Calculated properties

r2SCAN gives the point defect Pᵢ⁰ in cristobalite-type BPO₄ [I-4] (30-atom cell, chemical potentials of the pure elements) a defect formation energy of 5.4 eV.
PBEsol gives 2H-LiNbS₂(11-20) (5.0 Å thin film) a workfunction of 4.4 eV.
LDA predicts that hexagonal close-packed Ni(0001) (8.2 Å thin film) has a workfunction of 5.5 eV. Experiment gives Ni (Fm-3m) a work function of 4.9 eV (photoelectric).
PBE gives Fe [I4/mmm] a density of electronic states g(E) within roughly 0.4 eV on either side of the Fermi level of 1.269 states/eV per atom and a maximum atom-resolved spin moment of 1.580 μB. Experiment gives Fe (γ (fcc)) an ordered moment of 0.7 μB (for Fe, precipitates in fcc copper, 1.5-4.6 K, neutron diffraction).
PBEsol gives the point defect Cᵢ⁰ in rhombohedral Al₄HfZrC₅ [R3m] (33 atoms per supercell) a density of electronic states g(E) within roughly 0.4 eV on either side of the Fermi level of 0.127 states/eV per atom.
r²SCAN+D3(BJ) predicts that a two-dimensional crystal of 1T-HfS₂ [P-3m1] (3L) has an average nearest-neighbor distance ⟨dNN⟩ of 2.535 Å, a thickness between the outermost atoms of 14.63 Å and a mean interlayer d-spacing of 5.881 Å.
PBEsol gives orthorhombic Ni₃Sb a calculated band gap Eg of 0.0 eV.
MACE-MPA-0+D3(BJ) (machine-learned potential) gives the point defect Cl_Se in monoclinic ordered Sb₂Se₀.₅Te₂.₅ [P2/m] (1 in every 4 substituted) an energy of substitution of -0.5 eV.